[HISS] O vacancy in the near-interface region of SiO₂ on polar-face 4H-SiC, 3.5 Å into the amorphous SiO2 from interface 1, the Si face, (0001), of 4H-SiC against SiO2, total charge 0, reaction: Si-Si + NH3 → Si-NH2 + H-Si (remark: one path at one site in one model; the bonds that change differ from those named; more than one step, with one saddle converged; not checked against measurements): Ea,fwd = 3.86 eV, ETS − EFS = 4.45 eV